Simulation summary

Crystal & System & Theory & Remark & Result \\
\hline
Se-substituted GaAlAs$_{2}$ (P-4m2, 6.25% of the As sublattice, dopant concentration 1.4×10²¹ cm⁻³) & atomically ordered alloy, neutral dopants on a regular lattice, r2SCAN cell of the dopant-free crystal, SOC off & HSE06 on r2SCAN geometries & this method missed its lab check & theoretical Δ(E$_{C}$ − E$_{V}$) of the pristine host with the same density n of jellium-compensated electrons -0.018 eV \\
C-substituted AlP (F-43m, P-site dopant fraction 6.25%, dopant concentration 1.5×10²¹ cm⁻³) & periodic neutral impurities, r2SCAN lattice of the undoped host, spin-orbit coupling neglected & TASK on r2SCAN geometries & the same calculation in HSE06 missed its lab check & theoretical change in E$_{g}$ on adding as many holes to the undoped host in jellium 0.060 eV; optical effective mass of the undoped host with the same number of holes in a jellium background 0.658 mₑ; unscreened plasma energy of the undoped host at the same hole concentration with a jellium background 1.78 eV \\
AlAs (F-43m) with Si on 6.25% of the Al sites (1.4×10²¹ cm⁻³) & periodic array of neutral dopants, at the undoped r2SCAN lattice, no spin-orbit coupling & DFT-r2SCAN & the same calculation in HSE06 missed its lab check & theoretical Δ(E$_{C}$ − E$_{V}$) of the pristine host with the same density n of jellium-compensated electrons -0.020 eV; optical mass of the pristine host at the same free-electron density with compensating jellium 0.438 mₑ; Drude plasma frequency of the pristine host with the same electron concentration and a uniform compensating background 2.07 eV \\
aluminum-doped CdTe (F-43m) with a dopant concentration of 9.0×10²⁰ atoms/cm³ (6.25% of the cadmium replaced) & ordered neutral dopants, r2SCAN+rVV10 lattice parameters of the pristine host, spin-orbit coupling neglected & HSE06 on r2SCAN geometries & this method missed its lab check & theoretical Δ(E$_{C}$ − E$_{V}$) of the pristine host with the same density n of jellium-compensated electrons -0.076 eV \\
cubic BN (F-43m) with S on 1.56% of the N sites (1.3×10²¹ cm⁻³) & periodic array of neutral dopants, at the undoped r2SCAN lattice, no spin-orbit coupling & DFT-r2SCAN & the same calculation in HSE06 missed its lab check & theoretical Δ(E$_{C}$ − E$_{V}$) of the pristine host with the same density n of jellium-compensated electrons -0.011 eV; optical mass of the pristine host at the same free-electron density with compensating jellium 0.417 mₑ; Drude plasma frequency of the pristine host with the same electron concentration and a uniform compensating background 2.10 eV \\
Se-substituted GaSb (F-43m, Sb-site dopant fraction 6.25%, dopant concentration 1.1×10²¹ cm⁻³) & ordered neutral dopants, r2SCAN+rVV10 lattice parameters of the pristine host, spin-orbit coupling neglected & TASK on r2SCAN geometries & the same calculation in HSE06 missed its lab check & theoretical Δ(E$_{C}$ − E$_{V}$) of the pristine host with the same density n of jellium-compensated electrons -0.013 eV \\
InAlP2 (P-4m2) with Si on 6.25% of the Al sites (6.8×10²⁰ cm⁻³) & ordered alloy, periodic array of neutral dopants, at the undoped r2SCAN lattice, no spin-orbit coupling & TASK on r2SCAN geometries & the same calculation in HSE06 missed its lab check; the band edge that is followed isn't the host's outermost in this method & theoretical Δ(E$_{C}$ − E$_{V}$) of the pristine host with the same density n of jellium-compensated electrons -0.033 eV \\
Si$_{3}$Ge (space group P-4m2) in which Zn replaces 6.25% of the Ge atoms (7.5×10²⁰ cm⁻³) & atomically ordered alloy, neutral dopants on a regular lattice, r2SCAN cell of the dopant-free crystal, SOC off & DFT-r2SCAN & the same calculation in HSE06 missed its lab check & theoretical change in E$_{g}$ on adding as many holes to the undoped host in jellium 0.031 eV; optical effective mass of the undoped host with the same number of holes in a jellium background 0.376 mₑ; unscreened plasma energy of the undoped host at the same hole concentration with a jellium background 2.35 eV \\
Se-substituted In$_{2}$O$_{3}$ (Ia-3, 6.25% of the In sublattice, dopant concentration 1.9×10²¹ cm⁻³) & dopants: neutral and periodic, site neighbors: 6 O, lattice: undoped r2SCAN, site symmetry: 1, SOC: off & TASK on r2SCAN geometries & the same calculation in HSE06 missed its lab check; another form is close in energy, and other methods may prefer it & theoretical Δ(E$_{C}$ − E$_{V}$) of the pristine host with the same density n of jellium-compensated electrons -0.098 eV; optical bandgap increase of the undoped host with as many excess electrons in a homogeneous neutralizing background 1.543 eV; optical mass of the pristine host at the same free-electron density with compensating jellium 0.458 mₑ; Drude plasma frequency of the pristine host with the same electron concentration and a uniform compensating background 2.40 eV \\
α-Ga2O3 (R-3c) with Zr on 3.12% of the Ga sites (1.3×10²¹ cm⁻³) & periodic array of neutral dopants, at the undoped r2SCAN lattice, no spin-orbit coupling & TASK on r2SCAN geometries & the same calculation in HSE06 missed its lab check & theoretical Δ(E$_{C}$ − E$_{V}$) of the pristine host with the same density n of jellium-compensated electrons -0.036 eV; optical mass of the pristine host at the same free-electron density with compensating jellium 0.445 mₑ; Drude plasma frequency of the pristine host with the same electron concentration and a uniform compensating background 2.00 eV \\
germanium-doped P6₃mc InN with 2.78% substitution on the indium sublattice (8.9×10²⁰ dopant atoms/cm³) & periodic neutral impurities, r2SCAN lattice of the undoped host, spin-orbit coupling neglected & TASK on r2SCAN geometries & the same calculation in HSE06 missed its lab check & theoretical Δ(E$_{C}$ − E$_{V}$) of the pristine host with the same density n of jellium-compensated electrons -0.047 eV; optical bandgap increase of the undoped host with as many excess electrons in a homogeneous neutralizing background 1.662 eV; optical mass of the pristine host at the same free-electron density with compensating jellium 0.391 mₑ; Drude plasma frequency of the pristine host with the same electron concentration and a uniform compensating background 1.77 eV \\
phosphorus-doped CdTe (F-43m) with a dopant concentration of 2.3×10²⁰ atoms/cm³ (1.56% of the tellurium replaced) & ordered neutral dopants, r2SCAN+rVV10 lattice parameters of the pristine host, spin-orbit coupling neglected & TASK on r2SCAN geometries & the same calculation in HSE06 missed its lab check & theoretical change in E$_{g}$ on adding as many holes to the undoped host in jellium 0.008 eV; absorption-edge upshift ΔE (undoped host + jellium, same hole concentration p) 0.169 eV; optical effective mass of the undoped host with the same number of holes in a jellium background 0.605 mₑ; unscreened plasma energy of the undoped host at the same hole concentration with a jellium background 0.718 eV \\